Simulation summary

We ran a model fitted to full electron-phonon transport (PBEsol, on bands fitted to HSE06's, with spin-orbit coupling) on Al2Mg2Se3Te2 (P-3m1) and found that its peak directionally averaged thermoelectric power factor for holes, predicted by a model fit to full matrix elements is 1.6 μW/(cm K²).